With HISS, we obtain for a beryllium-on-silicon substitution in 3C-CSi (F-43m) (total magnetic moment 2 μB for q = 0 and 1 μB for q = -1) (remark: the spin is unsure; the carrier changes its orbital on the way; such barriers missed their lab check, and real ones can be far lower) a Marcus barrier for electron capture in charge state 0 of 0.80 eV and a Marcus hole-capture barrier, q = -1 of 0.00 eV.

With DD-r2SCAN, we obtain for a platinum-on-aluminum substitution in AlN (total magnetic moment 2 μB for q = +1 and 3 μB for q = 0) (remark: such barriers missed their lab check, and real ones can be far lower) a Marcus hole-capture barrier, q = 0 of 0.41 eV.

Calculations on an arsenic-on-oxygen substitution in bixbyite In2O3 (Ia-3) (spin state with total moment 0 μB for defect charge +3 and 1 μB for defect charge +2, metastable form of the defect at charge +3) with DFT-r2SCAN (remark: it has rearranged away from the named sites; a lower electronic state was found; one charge is never the lowest (negative U); one vibration describes it poorly; the host also self-traps holes; from an extrapolated curve; such barriers missed their lab check, and real ones can be far lower) yield a Marcus hole-capture barrier, q = +2 of 0.03 eV.

With DFT-HSE06, we obtain for a rhenium-on-titanium substitution in rutile (O2Ti) (spin state with total moment 2 μB for defect charge +1 and 3 μB for defect charge 0, metastable form of the defect at charge +1) (remark: the carrier changes its orbital on the way; depends on the cell's size; such barriers missed their lab check, and real ones can be far lower) a Marcus barrier for electron capture in charge state +1 of 0.02 eV.

With HISS, we obtain for a selenium-on-oxygen substitution in β-Ga2O3 (C2/m) (O site, CN = 4 (Ga), d_avg = 2.01 Å, M = 0 μB (q = +4), 1 μB (q = +3), metastable at q = +3) (remark: it has rearranged away from the named sites; one charge is never the lowest (negative U); an unsure charge correction; the host also self-traps holes; from an extrapolated curve; such barriers missed their lab check, and real ones can be far lower) a Marcus hole-capture barrier, q = +3 of 0.04 eV.

With DD-r2SCAN, we obtain for a boron-on-magnesium substitution in MgO (total magnetic moment 1 μB for q = 0 and 0 μB for q = -1) (remark: a lower electronic state was found; other motions may carry the capture; one vibration describes it poorly; such barriers missed their lab check, and real ones can be far lower) a Marcus hole-capture barrier, q = -1 of 2.32 eV.

Calculations on a substitutional platinum dopant adjacent to carbon in an interstitial position in Si (spin state with total moment 1 μB for defect charge +1 and 0 μB for defect charge 0, metastable form of the defect at charge +1) with HISS (remark: the same atoms are lower as another defect; the spin is unsure; such barriers missed their lab check, and real ones can be far lower) yield a Marcus barrier for electron capture in charge state +1 of 2.07 eV and a Marcus hole-capture barrier, q = 0 of 0.02 eV.

Calculations on an aluminum interstitial in alpha-Al2O3 (total magnetic moment 1 μB for q = +2 and 0 μB for q = +1) with DFT-HSE06 (remark: one charge is never the lowest (negative U); such barriers missed their lab check, and real ones can be far lower) yield a Marcus barrier for electron capture in charge state +2 of 0.00 eV.

With HISS, we obtain for a beryllium-on-gallium substitution adjacent to the gallium vacancy in AsGa (total magnetic moment 2 μB for q = -2 and 1 μB for q = -3) (remark: the pair isn't bound at some charges; such barriers missed their lab check, and real ones can be far lower) a Marcus barrier for electron capture in charge state -2 of 0.26 eV and a Marcus hole-capture barrier, q = -3 of 0.30 eV.

With DFT-HSE06, we obtain for the sulfur vacancy in sphalerite (SZn) (total magnetic moment 0 μB for q = +2 and 1 μB for q = +1) (remark: one charge is never the lowest (negative U); such barriers missed their lab check, and real ones can be far lower) a Marcus barrier for electron capture in charge state +2 of 0.02 eV and a Marcus hole-capture barrier, q = +1 of 0.25 eV.

Calculations on the vacancy adjacent to hydrogen in an interstitial position in Ge (total magnetic moment 1 μB for q = -2 and 0 μB for q = -3) with HISS (remark: from an extrapolated curve; such barriers missed their lab check, and real ones can be far lower) yield a Marcus barrier for electron capture in charge state -2 of 0.01 eV and a Marcus hole-capture barrier, q = -3 of 0.66 eV.

With HISS, we obtain for a silicon-on-hafnium substitution adjacent to the oxygen vacancy in HfO4Zr (Pc) (2Hf+1Zr-coordinated O site (mean 2.11 Å), net spin polarization 0 μB in the +2 charge state and 1 μB in the +1 charge state) (remark: one charge is never the lowest (negative U); such barriers missed their lab check, and real ones can be far lower) a Marcus barrier for electron capture in charge state +2 of 0.02 eV.

With DFT-r2SCAN, we obtain for a hafnium-on-indium substitution adjacent to an oxygen interstitial in GaInO4Zn (P2/m) (cations ordered, In site, first shell of 6 O with mean distance 2.19 Å, m_tot = 0 μB at q = +1 and 1 μB at q = 0, metastable (not lowest-energy) state at q = +1) (remark: a lower electronic state was found; one charge is never the lowest (negative U); from an extrapolated curve; such barriers missed their lab check, and real ones can be far lower) a Marcus barrier for electron capture in charge state +1 of 0.34 eV and a Marcus hole-capture barrier, q = 0 of 0.12 eV.

With DFT-r2SCAN, we obtain for a substitutional zinc dopant in cubic diamond (C) (total magnetic moment 3 μB for q = +1 and 2 μB for q = 0) (remark: the spin is unsure; the carrier changes its orbital on the way; such barriers missed their lab check, and real ones can be far lower) a Marcus hole-capture barrier, q = 0 of 0.32 eV.

With DD-r2SCAN, we obtain for the nitrogen vacancy in zinc-blende BN (total magnetic moment 0 μB for q = +1 and 1 μB for q = 0) (remark: such barriers missed their lab check, and real ones can be far lower) a Marcus barrier for electron capture in charge state +1 of 0.14 eV.

With DD-r2SCAN, we obtain for F on N's site next to S on N's site in wurtzite GaN (P63mc) (net spin 1 μB at charge +2 and 0 μB at charge +1) (remark: one charge is never the lowest (negative U); the pair isn't bound at some charges; such barriers missed their lab check, and real ones can be far lower) a Marcus barrier for electron capture in charge state +2 of 0.14 eV, a classical barrier for hole capture at charge state +1 (configuration-coordinate diagram) of 0.20 eV and a Marcus hole-capture barrier, q = +1 of 0.12 eV.

Calculations on a tin-on-hafnium substitution adjacent to a tantalum-on-hafnium substitution in baddeleyite-type HfO2 (total magnetic moment 1 μB for q = -2 and 2 μB for q = -3) with DFT-r2SCAN (remark: the pair isn't bound at some charges; one charge would lose its carrier to a band; from an extrapolated curve; such barriers missed their lab check, and real ones can be far lower) yield a Marcus barrier for electron capture in charge state -2 of 0.25 eV.

With DFT-HSE06, we obtain for an antimony-on-lanthanum substitution in A-type La2O3 (total magnetic moment 0 μB for q = 0 and 1 μB for q = -1) (remark: one charge is never the lowest (negative U); the host also self-traps holes; from an extrapolated curve; such barriers missed their lab check, and real ones can be far lower) a Marcus hole-capture barrier, q = -1 of 0.88 eV.

Calculations on C on O's site next to F on O's site in α-quartz SiO2 (P3221) (net spin 1 μB at charge +2 and 0 μB at charge +1, in a metastable form at charge +1) with HISS (remark: one charge is never the lowest (negative U); a lower electronic state was found; the pair isn't bound at some charges; one vibration describes it poorly; such barriers missed their lab check, and real ones can be far lower) yield a Marcus barrier for electron capture in charge state +2 of 1.01 eV, a classical barrier for hole capture at charge state +1 (configuration-coordinate diagram) of 0.63 eV and a Marcus hole-capture barrier, q = +1 of 0.10 eV.

With DFT-HSE06, we obtain for an arsenic-on-gallium substitution in GaP (total magnetic moment 0 μB for q = +2 and 1 μB for q = +1) (remark: the same atoms are lower as another defect; such barriers missed their lab check, and real ones can be far lower) a Marcus barrier for electron capture in charge state +2 of 1.55 eV, a classical barrier for hole capture at charge state +1 (configuration-coordinate diagram) of 0.41 eV and a Marcus hole-capture barrier, q = +1 of 0.32 eV.